According to HSE06@PBE, Si$_2$CN$_4$ (Aea2) (under biaxial strain of -2.4% in the (001) plane) has a theoretical E$_g$ of 5.80 eV.

According to PET-MAD-S 1.6 (machine-learned potential), ordered Sn$_{1.5}$Ge$_{1.5}$N$_4$ (C2) has a heat of formation of 0.07 eV/atom.

At the rev-vdW-DF2 level, Ge$_3$Si$_2$C$_3$ (P3m1) shows a V/N of 14.5 Å3/atom.

At the PBE level, L11 PtCu (under biaxial strain of -0.5% in the (0001) plane) shows a mean Fermi velocity ⟨v$_F$⟩ of 7.454 10⁵ m/s, a strain energy of 0.923 meV atom⁻¹ and an average in-plane stress (σ$_{xx}$ + σ$_{yy}$)/2 (tensile > 0) of -1.948 GPa.